Simulation summary

crystal, space group, system, theory, result
LiGaVS₄, #74, (100) plane strained biaxially by +1%, SevenNet-l3i5 (machine-learned potential), strain energy per atom 1.220 meV atom⁻¹; average in-plane stress (tensile positive) 1.040 GPa
ZrSi₃O₈, #42, "under uniaxial strain of -3% in the [001] direction, other dimensions fixed", rigid-ion Morse (force field), strain energy per atom 8.303 meV atom⁻¹; uniaxial stress (tension positive) -4.098 GPa
BaSr₂Ru₃O₉, #65, (100) plane strained biaxially by -1.5%, SevenNet-l3i5 (machine-learned potential), strain energy per atom 4.531 meV atom⁻¹; average in-plane stress (tensile positive) -3.687 GPa
Ti5CN4, I4/m, -0.8% biaxial strain in the (001) plane, GFN1-xTB (tight binding), strain energy per atom 1.347 meV atom⁻¹; average in-plane stress (tensile positive) -3.332 GPa
PbSO₃, #11, (010) plane strained biaxially by +0.75%, PET-MAD-S 1.6 (machine-learned potential), strain energy per atom 0.562 meV atom⁻¹; average in-plane stress (tensile positive) 0.773 GPa
ScNi₅, #191, -2.4% [0001] uniaxial strain, PET-OMat-S (machine-learned potential), strain energy per atom 6.429 meV atom⁻¹; uniaxial stress (tension positive) -6.676 GPa
Zn₃InGaO₆, #160, (0001) plane strained biaxially by +2.4%, MACE-MPA-0+D3(BJ) (machine-learned potential), strain energy per atom 9.747 meV atom⁻¹; average in-plane stress (tensile positive) 5.180 GPa
ordered Sn₀.₅Ge₀.₂₅Si₀.₂₅, #115, "-1.5% (001) biaxial strain, out-of-plane dimension fixed", PBEsol, strain energy per atom 5.379 meV atom⁻¹; average in-plane stress (tensile positive) -2.046 GPa